Computed values

At the ωB97X-D3(BJ) level, the gas-phase oxidative addition Rh(acac) + H2S → RhH(acac)(SH) (acac: acetylacetonate) (remark: a ground state's spin is unsure) shows a q(Rh) (Hirshfeld, reactant 1) of 0.36 e.